We ran DFT (r2SCAN) on Er2 Ni1 Sn6 in Cmmm and found that its 5p-projected electron count per Sn site in the occupied bands is 2.7 and its Sn 5p-band center vs. EF (occupied states) is -3.12 eV.

We ran DFT (r2SCAN) on Ga3 Ni2 Pd1 in P4/mmm and found that its 3d-projected electron count per Ni site in the occupied bands is 8.9, its Ni 3d-band center vs. EF (occupied states) is -2.18 eV, its 4d-projected electron count per Pd site in the occupied bands is 9.3, its Pd 4d-band center vs. EF (occupied states) is -3.77 eV, its 4s-projected electron count per Ga site in the occupied bands is 1.0 and its Ga 4s-band center vs. EF (occupied states) is -7.87 eV.

We ran r²SCAN+rVV10 on Fr3 Nb1 S3 Te1 in R3m and found that its 4d-projected electron count per Nb site in the occupied bands is 3.9, its 5s-projected electron count per Te site in the occupied bands is 1.8, its occupied Te 5s band centre relative to the VBM is -9.45 eV, its 5p-projected electron count per Te site in the occupied bands is 4.9, its occupied Te 5p band centre relative to the VBM is -0.58 eV and its 3p-projected electron count per S site in the occupied bands is 4.8.

We ran DFT (r2SCAN) on Al1 Pd1 Pt1 Y1 in P6₃mc and found that its 4d-projected electron count per Y site in the occupied bands is 2.0, its Y 4d-band center vs. EF (occupied states) is -2.76 eV, its 4d-projected electron count per Pd site in the occupied bands is 9.3, its Pd 4d-band center vs. EF (occupied states) is -3.41 eV, its 5d-projected electron count per Pt site in the occupied bands is 9.0 and its Pt 5d-band center vs. EF (occupied states) is -3.69 eV.

When Ga1 Pd3 Y4 in Pmm2 is calculated with DFT (r2SCAN), the 4p-projected electron count per Ga site in the occupied bands is 2.5 and the Ga 4p-band center vs. EF (occupied states) is -1.89 eV.

We ran DFT (r2SCAN) on LaNi3Ga in Imma and found that its 4s-projected electron count per Ga site in the occupied bands is 1.3, its Ga 4s-band center vs. EF (occupied states) is -7.20 eV, its 4p-projected electron count per Ga site in the occupied bands is 2.5 and its Ga 4p-band center vs. EF (occupied states) is -3.04 eV.

We ran DFT (r2SCAN) on Ag1 Al1 S1 Se1 in Cc and found that its 4d-projected electron count per Ag site in the occupied bands is 9.9, its occupied Ag 4d band centre relative to the VBM is -2.80 eV, its 3p-projected electron count per Al site in the occupied bands is 1.6, its 4p-projected electron count per Se site in the occupied bands is 4.8, its occupied Se 4p band centre relative to the VBM is -2.55 eV and its 3p-projected electron count per S site in the occupied bands is 4.8.

When Ga2 La1 Ru2 in I4/mmm is calculated with DFT (r2SCAN), the 4s-projected electron count per Ga site in the occupied bands is 1.1, the Ga 4s-band center vs. EF (occupied states) is -6.63 eV, the 4p-projected electron count per Ga site in the occupied bands is 2.1 and the Ga 4p-band center vs. EF (occupied states) is -2.58 eV.